Calculated properties

PBE+D3(BJ) predicts that ScVF6 (space group P-31m, No. 162) has a calculated band gap of 0.00 eV.
PBE+D3 gives In6As3SbP2 (space group P31m, No. 157) (remark: doubtful: so small a gap may close between the k-points) a calculated band gap of 0.03 eV.
LDA predicts that PbZnTe2 (space group I4/mcm, No. 140) (at 2 gigapascals) has a calculated band gap of 0.00 eV.
GW (G0W0@PBE) predicts that CsGeI2Br (space group Pmmm) (+2% biaxial strain in the (001) plane) has a calculated band gap of 2.26 eV.